With HSEsol, we obtain for Cs3Li3TeSe2 [No. 59] an average volume per atom of 30.0 A^3/atom.